Q: What does PBE give for a sheet of ZrSn2Se6 (space group C2/m) (1 layer)?
A: The calculated direct band gap is 0.691 eV.